{"compound": "TaP", "space_group": "P-6m2", "method": "LDA", "density of states within about 0.2 eV of the Fermi energy [states/eV per atom]": 0.161}
{"compound": "BiSb3I12", "space_group": "R3", "method": "PET-OMat-S+D3(BJ) (machine-learned potential)", "shear modulus (VRH average) [GPa]": 7.25, "VRH-averaged elastic modulus E [GPa]": 17.91, "highest Γ-point phonon frequency of the simulation cell [1/cm]": 172.9, "enthalpy of mixing ΔH_mix from the R-3 end members BiI3 and SbI3 [meV per atom]": 0.470}
{"compound": "As2FeAlO6", "space_group": "R3m", "method": "LAK", "total magnetic moment per atom [μB per atom]": 0.50}
{"compound": "HfNbC2", "space_group": "P4/mmm", "system": "(110) surface, 6.9 Å film", "method": "PBE", "γ_surf [J m⁻²]": 1.48}
{"compound": "Hf3SSe2Te3", "space_group": "P3m1", "system": "Cl_Te (site 2 of 3), Cl doping level: 8.33%", "method": "LDA", "density of states within about 0.4 eV of the Fermi energy [states/eV per atom]": 0.273}
{"compound": "Au2ZnSnTe4", "space_group": "I-42m", "system": "In_Sn, substituted fraction x = 1/4", "method": "PET-MAD-S 1.6 (machine-learned potential)", "substitution energy [eV]": -0.69}
{"compound": "antifluorite K2O (1 1 0) surface", "system": "9.0 Å thick", "method": "HSE06", "ionization potential (IP) [eV]": 3.18}
{"compound": "LuFe2", "space_group": "Fd-3m", "system": "neutral Lu_Fe, 24-atom simulation cell", "method": "PBEsol", "average outward breathing displacement of the defect's nearest neighbours [Å]": 0.113, "maximum host-atom displacement [Å]": 0.113}
{"compound": "HfSe2", "system": "P_Se in a sheet, P doping level: 5.56%", "method": "LDA", "density of states within about 0.4 eV of the Fermi energy [states/eV per atom]": 0.238}
{"compound": "MoW2O9", "space_group": "P-3m1", "method": "r²SCAN", "remark": "doubtful: it includes the strain energy of another functional's geometry", "ΔHf [eV/atom]": -2.19}
{"compound": "In2GaP3", "space_group": "P3m1", "system": "Ge_In (site 2 of 2), substituted fraction x = 1/8", "method": "LDA", "remark": "doubtful: it includes the strain energy of another functional's geometry", "substitution energy [eV]": 1.00}
{"compound": "TiNb", "space_group": "Cmmm", "method": "r²SCAN", "density of states within about 0.4 eV of the Fermi energy [states/eV per atom]": 1.599}
{"compound": "PbCd2SeTe2", "space_group": "Cm", "method": "PBEsol", "hole conductivity effective mass (directional harmonic mean) [m_0]": 0.461}
{"compound": "TaWSe4", "space_group": "C2/m", "system": "nanosheet, number of layers: 1", "method": "LDA", "density of states within about 0.2 eV of the Fermi energy [states/eV per atom]": 0.555}
{"compound": "monoclinic GaAlO3", "space_group": "C2/m", "system": "(100) surface, 5.9 Å film", "method": "LDA", "ionization potential (IP) [eV]": 7.60}
{"compound": "YAlN2", "space_group": "P3m1", "method": "PBE", "remark": "doubtful: it includes the strain energy of another functional's geometry", "ΔHf [eV/atom]": -1.24}